DFT results

## Ti3Mo3AgAl [R3, rhombohedral]
r2SCAN+D3(BJ) results
near-Fermi-level density of states (DOS, window half-width ≈ 0.2 eV): 1.093 states/eV per atom

## ScRhIr2 [P4/mmm, tetragonal]
DFT (LDA) results
near-Fermi-level density of states (DOS, window half-width ≈ 0.2 eV): 0.955 states/eV per atom
Fermi velocity averaged over the Fermi surface: 4.197 10⁵ m/s

## Hf4IrAu [P4/mmm, tetragonal], +2% [001] uniaxial strain
DFT-HSE06 results
near-Fermi-level density of states (DOS, window half-width ≈ 0.2 eV): 0.342 states/eV per atom
strain energy: 2.219 meV atom⁻¹
σ (uniaxial, tension positive): 2.299 GPa

## TiNi2Si2 [I4/mmm, tetragonal], at 10 GPa
SCAN results
near-Fermi-level density of states (DOS, window half-width ≈ 0.2 eV): 0.691 states/eV per atom

## LaZnAl [Imm2, orthorhombic]
WC results
near-Fermi-level density of states (DOS, window half-width ≈ 0.2 eV): 0.546 states/eV per atom

## Ta3InB [Pm-3m, cubic]
WC results
near-Fermi-level density of states (DOS, window half-width ≈ 0.2 eV): 1.053 states/eV per atom

## HfTaNb2Ge2 [I4mm, tetragonal]
WC+SOC results
near-Fermi-level density of states (DOS, window half-width ≈ 0.2 eV): 0.403 states/eV per atom

## ZrIn2Ga [I4/mmm]
r2SCAN+D3(BJ)-ATM results
near-Fermi-level density of states (DOS, window half-width ≈ 0.2 eV): 0.274 states/eV per atom
Fermi velocity averaged over the Fermi surface: 7.974 10⁵ m/s